First-principles data

monoclinic Sc6PdP2Se3 (C2/m) by r²SCAN => mean Bader basin volume (Sc) 11.1 Å³, mean Bader basin volume (Pd) 29.1 Å³, mean Bader basin volume (P) 27.6 Å³, mean Bader basin volume (Se) 29.1 Å³
Hf3PtCu2Zn3 (P-62m) by r²SCAN => mean Bader basin volume (Hf) 14.5 Å³, mean Bader basin volume (Pt) 22.1 Å³, mean Bader basin volume (Cu) 18.0 Å³, mean Bader basin volume (Zn) 14.7 Å³
Cu4AuSb (F-43m) by r²SCAN => mean Bader basin volume (Cu) 11.8 Å³, mean Bader basin volume (Au) 19.4 Å³, mean Bader basin volume (Sb) 19.6 Å³
orthorhombic Sr2NiIr2 (Immm) by r²SCAN => mean Bader basin volume (Sr) 18.7 Å³, mean Bader basin volume (Ni) 18.8 Å³, mean Bader basin volume (Ir) 26.4 Å³
ZrNi2Pt (Cmcm) by r²SCAN => mean Bader basin volume (Zr) 12.0 Å³, mean Bader basin volume (Ni) 12.4 Å³, mean Bader basin volume (Pt) 19.4 Å³
hexagonal Nb9PdAs7 (P-6) by r²SCAN => mean Bader basin volume (Nb) 15.2 Å³, mean Bader basin volume (Pd) 16.8 Å³, mean Bader basin volume (As) 19.2 Å³
monoclinic K2Ce(NO3)6 (P2_1/c) by r²SCAN => mean Bader basin volume (K) 20.9 Å³, mean Bader basin volume (Ce) 14.8 Å³, mean Bader basin volume (N) 5.5 Å³, mean Bader basin volume (O) 14.5 Å³
Hf2GeSb3 (P-4m2) by r²SCAN => mean Bader basin volume (Hf) 15.2 Å³, mean Bader basin volume (Ge) 20.5 Å³, mean Bader basin volume (Sb) 27.6 Å³
tetragonal Y2MgCBi (P4/mmm) by r²SCAN => mean Bader basin volume (Y) 16.7 Å³, mean Bader basin volume (Mg) 7.0 Å³, mean Bader basin volume (C) 23.3 Å³, mean Bader basin volume (Bi) 45.8 Å³
orthorhombic BaY2CoO5 (Pnma) by r2SCAN+U => mean Bader basin volume (Ba) 22.8 Å³, mean Bader basin volume (Y) 12.1 Å³, mean Bader basin volume (Co) 9.8 Å³, mean Bader basin volume (O) 13.5 Å³
trigonal BaCoOsO6 (P312) by r2SCAN+U => mean Bader basin volume (Ba) 25.3 Å³, mean Bader basin volume (Co) 7.1 Å³, mean Bader basin volume (Os) 9.7 Å³, mean Bader basin volume (O) 14.1 Å³
triclinic C15H12CdN4O4 (P-1) by r2SCAN+rVV10 => mean Bader basin volume (Cd) 15.3 Å³, mean Bader basin volume (C) 9.8 Å³, mean Bader basin volume (O) 16.1 Å³, mean Bader basin volume (N) 12.5 Å³, mean Bader basin volume (H) 5.7 Å³